Computed values

## wurtzite BeO [P63mc], Bi on Be's site
DD-RSH-CAM results
shortest Bi–O bond length, q = -3: 2.13 angstrom
off-center displacement of Bi (charge state -3): 0.32 angstrom
shortest Bi–O bond length, q = -5: 2.50 angstrom
off-center displacement of Bi (charge state -5): 0.06 angstrom